First-principles data

Task: estimate the HSEsol result for triclinic CsNa₂Ge₃S₆ in P1̄, triclinic.
Answer: formation energy from the elements -0.80 eV atom⁻¹

Q: What does DFT-r2SCAN give for triclinic La₇Cu₈RhO₁₆ in P1̄, triclinic?
A: The formation energy from the elements is -2.25 eV atom⁻¹.

Q: What does DFT-r2SCAN give for hexagonal Mg₃Pt₃Au₂Be in P6̄2m, hexagonal?
A: The formation energy from the elements is -0.72 eV atom⁻¹.

Task: estimate the HSE06+D3 result for orthorhombic CsBe₂Al₂SbTe₄ in C222, orthorhombic.
Answer: formation energy from the elements -0.40 eV atom⁻¹

Task: estimate the optB86b-vdW result for rhombohedral LiNb₂S₄ in R3̄m, rhombohedral.
Answer: formation energy from the elements -1.31 eV atom⁻¹

Q: What does r2SCAN+rVV10 give for tetragonal ThBi₂ in P4/nmm, tetragonal?
A: The formation energy from the elements is -0.69 eV atom⁻¹.

Task: estimate the DFT-r2SCAN result for cubic Sc₂Ni₂₁B₆ in Fm3̄m, cubic.
Answer: formation energy from the elements -0.36 eV atom⁻¹

Q: What does DFT-r2SCAN give for Ti4Au2SiC2 in P63/mmc?
A: The formation energy from the elements is -0.74 eV atom⁻¹.

Q: What does r2SCAN+U give for monoclinic FeInGaO₄ in P2/m, monoclinic?
A: The formation energy from the elements is -1.89 eV atom⁻¹.

Q: What does DFT-r2SCAN give for monoclinic Mg₄Ti₃O₁₀ in C2, monoclinic?
A: The formation energy from the elements is -3.17 eV atom⁻¹.

Q: What does DFT-r2SCAN give for ScHfTi2N4 in P63/mmc?
A: The formation energy from the elements is -1.97 eV atom⁻¹.

Q: What does r2SCAN+D4 give for rhombohedral Hf₂C in R3̄m, rhombohedral?
A: The formation energy from the elements is -0.74 eV atom⁻¹.

Task: estimate the r2SCAN+rVV10 result for rhombohedral TlDyTe₂ in R3̄m, rhombohedral.
Answer: formation energy from the elements -1.24 eV atom⁻¹

Q: What does DFT-r2SCAN give for BeHfO3 in Pnma?
A: The formation energy from the elements is -3.21 eV atom⁻¹.

Task: estimate the r2SCAN+rVV10 result for orthorhombic Ag₂PdCl₄ in Cmce, orthorhombic.
Answer: formation energy from the elements -0.68 eV atom⁻¹

Q: What does DFT-HSE06 give for triclinic Sr₇Bi₂Sn₂₃O₃₂ in P1, triclinic?
A: The formation energy from the elements is -1.56 eV atom⁻¹.

Task: estimate the DFT-r2SCAN result for tetragonal Mg₄HfPd₄ in I4/mmm, tetragonal.
Answer: formation energy from the elements -0.66 eV atom⁻¹

Task: estimate the LAK result for monoclinic Mg₁₉Zn₂₁Al₄Si₄₀P₈₄ in C2, monoclinic.
Answer: formation energy from the elements -0.48 eV atom⁻¹

Q: What does r2SCAN+U+rVV10 give for monoclinic Cu₃TaO₄ in C2/c, monoclinic (nonmagnetic calculation)?
A: The formation energy from the elements is -1.64 eV atom⁻¹.

Task: estimate the DFT-r2SCAN result for orthorhombic KNaP₂ in P2₁2₁2₁, orthorhombic.
Answer: formation energy from the elements -0.53 eV atom⁻¹

Q: What does rev-vdW-DF2 give for FrCsS in Pnma?
A: The formation energy from the elements is -1.06 eV atom⁻¹.

Q: What does DFT-PBEsol give for Ni2PtGa in P4/mmm?
A: The formation energy from the elements is -0.40 eV atom⁻¹.

Task: estimate the DFT-r2SCAN result for Ba5BiSc2O7 in P4/mmm.
Answer: formation energy from the elements -2.97 eV atom⁻¹

Task: estimate the DFT-r2SCAN result for monoclinic CaSc₂ThHfN₅ in Cm, monoclinic.
Answer: formation energy from the elements -1.85 eV atom⁻¹